Computed values

monoclinic HfO2 (space group P21/c), Te on O's site, on the O site with 4 Hf neighbours at a mean 2.20 Å, net spin 1 μB at charge +5 and 0 μB at charge +4, in a metastable form at charge +5
functional: DD-r²SCAN
remark: it has rearranged away from the named sites; one charge is never the lowest (negative U); an unsure charge correction
ΔQ in the one-dimensional configuration coordinate diagram (+5/+4): 3.62 amu^½ Å
ΔR_max between charge states +5 and +4: 0.20 Å

wurtzite GaN (space group P63mc), Ir on Ga's site, net spin 0 μB at charge +2 and 1 μB at charge +1
functional: DD-r²SCAN
ΔQ in the one-dimensional configuration coordinate diagram (+2/+1): 1.63 amu^½ Å
ΔR_max between charge states +2 and +1: 0.13 Å

low quartz (SiO₂), Cᵢ, total magnetic moment 0 μB for q = 0 and 1 μB for q = -1
functional: r2SCAN
ΔQ in the one-dimensional configuration coordinate diagram (0/-1): 5.55 amu^½ Å
ΔR_max between charge states 0 and -1: 0.62 Å

bixbyite In₂O₃, Cu_In, In site surrounded by 6 O atoms averaging 2.18 Å away, m_tot(q = 0) = 2 μB, m_tot(q = -1) = 1 μB, q = -1 not in its ground-state configuration
functional: HSE06
ΔQ in the one-dimensional configuration coordinate diagram (0/-1): 2.42 amu^½ Å
ΔR_max between charge states 0 and -1: 0.29 Å

AlN, N_Al, total magnetic moment 0 μB for q = +2 and 1 μB for q = +1
functional: HSE06
ΔQ in the one-dimensional configuration coordinate diagram (+2/+1): 3.47 amu^½ Å
ΔR_max between charge states +2 and +1: 0.54 Å

beta-Si₃N₄ (space group P6₃/m), Sn_Si, total magnetic moment 1 μB for q = -1 and 0 μB for q = -2
functional: HSE06
remark: one charge is never the lowest (negative U); it has rearranged away from the named sites
ΔQ in the one-dimensional configuration coordinate diagram (-1/-2): 15.71 amu^½ Å
ΔR_max between charge states -1 and -2: 1.39 Å

Si, Ga_Si-Cᵢ complex, net spin moment: 0 μB for charge +1, 1 μB for charge 0, metastable defect configuration for charge 0
functional: r2SCAN
remark: it has rearranged away from the named sites
ΔQ in the one-dimensional configuration coordinate diagram (+1/0): 8.97 amu^½ Å
ΔR_max between charge states +1 and 0: 1.02 Å

4H-SiC (space group P63mc), N on C's site next to interstitial H, on the quasi-cubic site of C, net spin 0 μB at charge +2 and 1 μB at charge +1
functional: HISS
remark: it has rearranged away from the named sites; one charge is never the lowest (negative U); the pair isn't bound at some charges
ΔQ in the one-dimensional configuration coordinate diagram (+2/+1): 1.73 amu^½ Å
ΔR_max between charge states +2 and +1: 1.22 Å

GaAs, V_Ga, total magnetic moment 1 μB for q = -2 and 0 μB for q = -3
functional: HSE06
ΔQ in the one-dimensional configuration coordinate diagram (-2/-3): 3.25 amu^½ Å
ΔR_max between charge states -2 and -3: 0.22 Å

corundum (Al₂O₃), V_Al, total magnetic moment 3 μB for q = +2 and 2 μB for q = +1
functional: r2SCAN
remark: the same atoms are lower as another defect; the spin is unsure
ΔQ in the one-dimensional configuration coordinate diagram (+2/+1): 1.30 amu^½ Å
ΔR_max between charge states +2 and +1: 0.10 Å

O vacancy close to the Al₀.₂₅Ga₀.₇₅N(0001)/Al₂O₃ interface, N-face (0001̄) Al₀.₂₅Ga₀.₇₅N/a-Al₂O₃ interface 2, site 1.7 Å into the Al₂O₃, bonded to 3 Al
functional: HSE06
remark: one site in one model; the defect moves or rebonds away from this site; a lower structure may be missing; this method missed its lab check; includes rebonding
ΔQ = (Σ m_i ΔR_i²)^½ between charge states +2 and 0: 8.2 amu^½ Å

an O vacancy near the interface of amorphous SiO2 on amorphous InGaZnO4 (model 2), 0.4 Å into the amorphous SiO2 from interface 1, at a site bonded to 2 In + 1 Si
functional: HSE06
remark: one site in one model; a metastable level; includes a wider rearrangement of the stack; this method missed its lab check; includes rebonding
ΔQ = (Σ m_i ΔR_i²)^½ between charge states +2 and +1: 7.8 amu^½ Å